First-principles data

r2SCAN+rVV10 predicts that cubic zinc-blende AlN with 8.33% of the cations substituted by Sr and 8.33% by Zr (0 GPa, Al40Sr4Zr4N48 quasirandom supercell, single configuration) has an average effective coordination number of N of 3.7 and a mean bond length of nitrogen atoms of 1.919 Å.